{"formula": "hexagonal Zr", "sg": "#194", "case": "tantalum impurity atoms dissolved", "xc": "RPBE on r2SCAN geometries", "remark": "the same calculation in r2SCAN missed its lab check on differences between solutes", "Q_vac (equilibrium, from the most stable site) [eV]": 2.90}
{"formula": "α-quartz SiO2", "sg": "#154", "case": "chromium-on-silicon substitution (Cr_Si), charge -2, spin 2, about C2 symmetry, nucleus: O with 2 Si at 1.60 to 1.61 Å, 3.57 Å from the atom with the most spin, mean of 4 alike", "xc": "HSE", "¹⁷O hyperfine coupling (A_xx + A_yy + A_zz)/3 [MHz]": -0.48, "oxygen-17 anisotropic hyperfine constant b, defined by A∥ = a + 2b [MHz]": -0.27, "nuclear quadrupole coupling constant of ¹⁷O [MHz]": -5.62, "asymmetry parameter of the electric-field-gradient (EFG) tensor": 0.14, "N↑ − N↓ in the atom's Voronoi cell [electrons]": 0.005, "integrated p spin density inside the atomic PAW sphere [electrons]": 0.001}
{"formula": "gas-phase dissociative electron attachment e⁻ + SnH3(SiMe3) → SnH2(SiMe3) + H⁻", "xc": "r2SCAN-D4//ωB97X-D3(BJ)", "remark": "not checked against measurements", "thermochemical threshold E_th(0 K) [eV]": 2.33}
{"formula": "a Si dangling bond (backed by two O and one Si) near the interface of SiO2 on Si0.75Ge0.25(110) strained to Si", "case": "1.4 Å into the amorphous SiO2 from interface 1, total charge 0, reaction: Si• + NH3 → Si-NH2 + H", "xc": "HSE", "remark": "one path at one site in one model; the released atom ends up bonded, not free; an end point may not be fully relaxed; the path dips below its end; not checked against measurements", "energy change from the isolated neutral dangling bond and gaseous NH3 to the final state [eV]": 0.01}
{"formula": "single Ir atom on free-standing monolayer 1H-MoS2 with a V_MoS3 vacancy complex (one Mo and three neighbouring S, cut from the upper face)", "xc": "HSE06+rVV10 on r2SCAN+rVV10 geometries", "remark": "the same calculation in r2SCAN+rVV10 missed its lab check; the top is a crossing of two electronic states", "transition-state energy for penetration relative to the free atom [eV]": -7.79, "saddle-point energy for permeation through the sheet, relative to an adatom on the pristine sheet [eV]": -4.76}
{"formula": "amorphous In-Ga-Zn-O (In:Ga:Zn = 1:2:1)", "case": "O atom (bonded to 2 Ga and 1 Zn; 3.87 Å from the defect) at interstitial H (charge -1; as a hydroxyl; nearest metals In at 2.6 Å, Ga at 2.6 Å, In at 2.6 Å, Ga at 2.9 Å and Ga at 3.3 Å)", "xc": "r²SCAN", "remark": "not checked against measurements; a learned potential made the glass; metals trap two of the electrons, and in HSE06 such forms are almost never as stable as charge +1; includes a lasting rearrangement of the glass; without the cell's charged background, about 0.2 eV higher per unit of positive charge; with the core hole its sign may differ", "O 1s binding energy shift without final-state effects, relative to the O average in the defect-free film [eV]": 0.39, "change in the atom's initial-state O 1s binding energy on introducing the defect [eV]": 0.03}
{"formula": "sapphire (Al2O3)", "case": "oxygen–oxygen complex (O_i–O_i), most favourable atomic arrangement for each defect charge", "xc": "HSE", "remark": "not checked against measurements", "ε(+1/0) − E_v [eV]": 1.41, "pressure dependence of the (+1/0) level above E_V, d(E_T − E_V)/dP [meV/GPa]": 31, "rate of change with pressure of E_C − E_T for the (+1/0) level [meV/GPa]": 21}
{"formula": "180° wall between polar domains on the (31-40) plane of wurtzite GaN", "case": "IDB* inversion domain boundary, kinks every 3½ unit cells, wall step by motion of these kinks, biaxial strain of -4% normal to the c axis", "xc": "r2SCAN+rVV10", "Ga mean bond length (domain interior) [angstrom]": 1.906, "⟨d(Ga)⟩ at the DW [angstrom]": 1.896, "average bond distance around Ga in the transition state of domain-wall migration [angstrom]": 1.894}
{"formula": "orthorhombic Pb5Sc6", "sg": "#72", "case": "r²SCAN geometry, c < a < b setting", "xc": "r2SCAN + SOC", "specific Sharvin conductance, (001) plane [×10¹⁵ S/m²]": 0.107, "specific Sharvin conductance, (100) plane [×10¹⁵ S/m²]": 0.116, "specific Sharvin conductance, (010) plane [×10¹⁵ S/m²]": 0.110, "specific Sharvin conductance, (110) plane [×10¹⁵ S/m²]": 0.117, "specific Sharvin conductance, (101) plane [×10¹⁵ S/m²]": 0.117, "specific Sharvin conductance, (011) plane [×10¹⁵ S/m²]": 0.111}
{"formula": "La,Ge-codoped t-ZrO2 (P42/nmc) with 12.5% La and 6.25% Ge on the cation sublattice and 3.12% of O sites vacant for charge compensation", "case": "relaxed lattice parameters and positions (zero stress), one Zr26La4Ge2O62 SQS, no configurational averaging", "xc": "GGA-PBEsol", "remark": "the same calculation in r2SCAN+rVV10 missed its lab check; the tetragonal cell is distorted, and is tetragonal only on average", "average low-frequency dielectric constant at constant strain": 34.8, "lowest eigenvalue of the clamped static dielectric tensor": 30.4, "intermediate principal value of the clamped static dielectric tensor": 33.2, "highest principal component of the static clamped-strain permittivity": 40.9}
{"formula": "decomposition of chemisorbed or physisorbed CH3F to surface-bound CH3 and F on Co/Si-terminated CoSi(100)", "xc": "harmonic transition-state theory on optB88-vdW//rev-vdW-DF2", "remark": "the same calculation in rev-vdW-DF2 missed its lab check on barriers", "log10 of the forward rate constant in s⁻¹ at 200 °C": 2.2, "log10 of the forward rate constant in s⁻¹ at 300 °C": 3.8, "log10 of the forward rate constant in s⁻¹ at 400 °C": 4.9, "300 °C reverse rate constant per site at unit coverages, log10(k/s⁻¹)": -10.5, "reactive sticking coefficient at 300 °C (log10)": -7.9}
{"formula": "bare Cu(111)", "case": "reaction HfI4 → HfI3* + I* at a full inhibitor layer of butanethiol (bound by BuSH → C4H9S* + ½ H2; 6.1 per nm²), less one molecule per cell,, 1.48 nm² cell, gas at 10 Pa", "xc": "transition-state theory on optB88-vdW//r2SCAN+rVV10", "remark": "not checked against measurements; from a constrained structure, not a true saddle; includes a rearrangement of the surface; the inhibitors move aside, over an unknown barrier; the product can fall back, so it assumes a further step that takes 1 s; the top may be a constrained point on the way into the layer; with estimated vibrations", "log10 of net reaction events per site per second at 150 °C, disregarding competing reactions": -15.6, "log10 of net reaction events per site per second at 250 °C, disregarding competing reactions": -15.2, "log10 of net reaction events per site per second at 350 °C, disregarding competing reactions": -14.9}
{"formula": "gaseous GeCl2(NH2)", "case": "name: amidodichlorogermanium", "xc": "binary-encounter-Bethe (BEB) theory on Hartree-Fock orbitals with an ωB97M-V threshold", "remark": "not checked against measurements", "total ionization cross section at an incident electron energy of 70 eV [Å²]": 11.6, "total ionization cross section at an incident electron energy of 100 eV [Å²]": 11.2, "total ionization cross section at an incident electron energy of 200 eV [Å²]": 8.67, "total ionization cross section at an incident electron energy of 500 eV [Å²]": 4.98, "total ionization cross section at an incident electron energy of 1000 eV [Å²]": 2.99}
{"formula": "the gas-phase reaction Si(CH3)3(NHSi(CH3)3) + Si(OH)2(OSiH3)2 → Si(CH3)3(OSi(OH)(OSiH3)2) + Si(CH3)3(NH2)", "case": "second reactant: a molecular model of a geminal silanol; surface modeled: silica", "xc": "ωB97X-D3(BJ)", "R_Si–N (reacting bond in reactant 1) [angstrom]": 1.73, "Mayer bond index for the Si-N bond that reacts in the first reactant": 1.08, "Hirshfeld atomic charge of the silicon at the reaction centre in the first reactant [e]": 0.42, "length of the hydrogen–oxygen bond that reacts in the second reactant [angstrom]": 0.96, "Mayer's bond order for the reacting hydrogen-oxygen bond in the second-listed reactant": 0.93}
{"formula": "low-density amorphous structure of InGaZnO4 at 4.75 grams per cubic centimetre", "case": "O atom (neighbours In at 2.13 Å (which has 4 O), In at 2.13 Å (5 O), Zn at 2.17 Å (4 O), In at 2.27 Å (5 O); 2.28 Å from the defect) at an O vacancy (charge +2; the missing O was bonded to 3 In and 1 Ga; nearest metals In at 2.4 Å, In at 2.6 Å, Ga at 2.7 Å, In at 3.0 Å and Zn at 3.6 Å)", "xc": "r²SCAN", "remark": "not checked against measurements; a learned potential made the glass; the structure isn't a minimum in HSE06; includes a lasting rearrangement of the glass; without the cell's charged background, about 0.2 eV higher per unit of positive charge; with the core hole its sign may differ", "O 1s binding energy shift without final-state effects, relative to the O average in the defect-free film [eV]": 0.69, "change in the atom's initial-state O 1s binding energy on introducing the defect [eV]": 0.69}
{"formula": "Si(111):Cl", "case": "reaction Si2H6(g) + Cl* → SiH3* + SiH3Cl(g) (exchange with a surface group; the two bonds swap partners) at a surface Si atom, 1.15 nm² supercell", "xc": "r2SCAN+rVV10", "change in outward dipole moment per cell from the pre-reaction to the post-reaction surface (any gaseous product removed) [e Å]": 0.12}
{"formula": "hexagonal Ti5Si3", "sg": "#193", "case": "cobalt-on-titanium substitution (Co_Ti), most favorable crystallographically distinct site, rich conditions limited only by the pure elements or spontaneous vacancies, no other intermetallics or compounds included", "xc": "PBEsol on r2SCAN geometries", "remark": "not checked against measurements", "heat of solution of bulk cobalt at the Ti-rich limit [eV]": 0.75, "heat of solution of bulk cobalt at the Si-rich limit [eV]": -0.60}
{"formula": "theta-TaN", "sg": "P-6m2", "case": "Mn on Ta's site next to a vacancy of Ta, in the lowest form on its migration path", "xc": "RPBE", "remark": "not checked against measurements", "minimum principal component of the elastic dipole tensor (positive = expansive) [eV]": -27.2, "P_2, elastic dipole tensor eigenvalue with P_1 ≤ P_2 ≤ P_3 (positive for expansion) [eV]": -4.3, "largest principal value of the elastic dipole tensor (positive for lattice expansion) [eV]": -2.5}
{"formula": "reaction producing Ga(OH)2(OOH)(H2O) plus In(OH)3(H2O) from In(OH)2(OGa(OH)2(H2O))(H2O) and H2O2 in aqueous medium", "case": "undissociated species, c = 1 mol/L, pure H2O as implicit solvent only", "xc": "ωB97M-V/SMD//B3LYP-D4", "remark": "checked against only a few measurements", "reaction free energy at 25 °C [kJ/mol]": 43.7, "ΔE_rxn (electronic) [kJ/mol]": 71.4}
{"formula": "gas-phase reaction SiCl2(OMe2) → SiCl2 + Me2O", "xc": "ωB97M-V//PBE0-D3(BJ)", "remark": "not checked against measurements", "bond dissociation enthalpy (BDE) at 298 K [kJ/mol]": 65.1, "reaction Gibbs energy, Δ_rG, at T = 298 K and p = 1 bar [kJ/mol]": 20, "reaction Gibbs energy, Δ_rG, at T = 500 K and p = 1 bar [kJ/mol]": -11, "reaction Gibbs energy, Δ_rG, at T = 700 K and p = 1 bar [kJ/mol]": -41}
{"formula": "Cu2O(100) surface bearing 5.6 bridging OH groups per nm², representing the native oxide of copper", "case": "reaction [C4H10O3P]* + Ru(tmm)(CO)3 → [C4H10O3P]Ru(tmm)(CO)2* + CO (Ru(tmm)(CO)3 = tricarbonyl(trimethylenemethane)ruthenium) at a full inhibitor layer of butylphosphonic acid (bound by BuPO3H2 + OH* → PC4H10O3* + H2O; 5.6 per nm²), supercell area 1.43 nm², p_gas = 10 Pa", "xc": "transition-state theory on rev-vdW-DF2//r2SCAN+rVV10", "remark": "not checked against measurements; from a constrained structure, not a true saddle; with estimated vibrations", "Arrhenius E_a of the reaction from the adsorbed state at 250 °C [eV]": 7.06, "log10 k_fwd (k_fwd in s⁻¹, adsorbed reactant) at 250 °C": -55.1, "log10 of the reaction probability per surface collision at 250 °C": -70.7}
{"formula": "cubic Ge", "sg": "#227", "case": "Ge-site In at the (111) ISF, charge state -1, relative to its bulk site", "xc": "r2SCAN (VASP)", "remark": "not checked against measurements", "segregation energy in a hexagonally stacked layer 0.4 Å from the fault centre [eV]": -0.035, "segregation energy in a hexagonally stacked layer 2.9 Å from the fault centre [eV]": -0.027, "site energy at 3.7 Å from the fault center (cubic stacking) [eV]": 0.001, "site energy at 10.3 Å from the fault center (cubic stacking) [eV]": -0.001}
{"formula": "amorphous In-Ga-Zn-O (In:Ga:Zn = 2:1:1)", "case": "O atom (bonded to 2 In and 1 Ga at 1.80 to 2.31 Å), pristine, quenched model 6", "xc": "LAK on r2SCAN geometries", "remark": "such values missed their lab check; a learned potential made the glass", "C_Q (e²qQ/h) of ¹⁷O [MHz]": 4.51}
{"formula": "substitutional yttrium at the Zr site in the 180° polarization domain wall lying on (100) in Pca2_1 ZrO2", "case": "same tetragonal distortion in both domains, no polar-layer offset, q = -1, defect at nonpolar parent coordinates (0, 0, 0), 51 Å² of DW per defect", "xc": "LDA on r2SCAN+rVV10 geometries", "remark": "not checked against measurements; uncorrected for its images' field, which can attract the wall", "absolute energy difference between the two domains [eV]": 0.003}
{"formula": "wurtzite GaN with Mg on 16.7% of the cation sites and Ta on 8.33% of the cation sites", "case": "stress-free, one quasi-random Ga36Mg8Ta4N48 cell", "xc": "HSE", "remark": "not checked against measurements", "low-frequency dielectric constant for E ⊥ c, clamped cell": 9.82, "static relative permittivity ε_r along c at constant strain": 11.10}
{"formula": "Tl2PdSe2", "sg": "Pbam", "case": "r2SCAN structure, axes c < a < b", "xc": "r2SCAN + SOC", "remark": "without dispersion, so weakly bound layers or chains may lie too far apart; its Fermi surface is small, so slight doping could change this greatly; it has a gap, or nearly one, in some functional, so may be no metal", "specific Sharvin conductance, (001) plane [×10¹⁵ S/m²]": 0.0204, "specific Sharvin conductance, (100) plane [×10¹⁵ S/m²]": 0.0158, "specific Sharvin conductance, (010) plane [×10¹⁵ S/m²]": 0.0241, "specific Sharvin conductance, (110) plane [×10¹⁵ S/m²]": 0.0188, "specific Sharvin conductance, (101) plane [×10¹⁵ S/m²]": 0.0195, "specific Sharvin conductance, (011) plane [×10¹⁵ S/m²]": 0.0211}
{"formula": "gaseous GeCpMe3⁻", "case": "doublet, in loosely held pieces, anion of: (cyclopentadienyl)trimethylgermane", "xc": "ωB97X-D3(BJ)", "remark": "the ion is at best metastable", "vibrational zero-point energy [eV]": 5.167}
{"formula": "cubic Ir", "sg": "#225", "case": "exchange of a solute Ti atom with a neighboring Ir vacancy, 2.72 Å hop along (0, 0.5, 0.5) in fractional coordinates", "xc": "LAK + a wind-force scattering model", "remark": "the same calculation in r2SCAN missed its lab check; its sign is often wrong in transition metals", "K (= Z*_w·ρ, j ∥ jump direction, negative along the electron flow) [uOhm cm]": 92}
{"formula": "a-TiO2 slab with 4.1 surface OH per nm²", "case": "reaction O-H* + MoO2Cl2 → O-MoO2Cl* + HCl at a full inhibitor layer of (dimethylamino)trimethylsilane (bound by SiMe3(NMe2) + H* → SiC3H9* + C2H7N; 3.4 per nm²), less one molecule per cell,, supercell area 1.46 nm², p_gas = 10 Pa", "xc": "transition-state theory on ωB97M-V//r2SCAN+rVV10", "remark": "not checked against measurements; one patch of a glass that a learned potential made; with estimated vibrations", "log10 of net reaction events per site per second at 250 °C, disregarding competing reactions": -0.1, "log10 of net reaction events per site per second at 400 °C, disregarding competing reactions": -0.4, "log10 of net reaction events per site per second at 550 °C, disregarding competing reactions": -0.6}
{"formula": "BPSG (Si28B6P4O75 model, Si:B:P = 14:3:2)", "case": "one NO molecule, static geometry at the minimum-energy site of one simulation cell, centre 3 Å from the closest atom of the guest-free glass, closest contact O···O = 2.86 Å", "xc": "r2SCAN+rVV10", "remark": "the glass is a bond-switching model; the search can miss sites where the gas takes an electron or reacts", "sum of the net Bader charges of the molecule's atoms [e]": -0.02, "fraction of the free-molecule spin retained on the molecule": 0.97, "molecular bond distance d_mol [angstrom]": 1.164, "greatest distance moved by any atom of the glass [angstrom]": 0.05, "energy cost of deforming the glass [eV]": 0.01}
{"formula": "the gas-phase dissociative ionization e⁻ + SiH3(dmp) → SiH3⁺ + dmp + 2 e⁻", "case": "dmp: 3-dimethylaminopropyl", "xc": "r2SCAN-D4//ωB97X-D3(BJ)", "remark": "not checked against measurements", "thermochemical threshold E_th(0 K) [eV]": 11.65}
{"formula": "reaction Mo((CH3)3CN)2* → Mo(CH3C(CH2)(CH3)N)((CH3)3CN)* + H* on Mo(321)", "xc": "r2SCAN+rVV10//rev-vdW-DF2", "remark": "this method puts whole depositions too far uphill", "energy change of the surface reaction, each species adsorbed on its own [eV]": -1.12}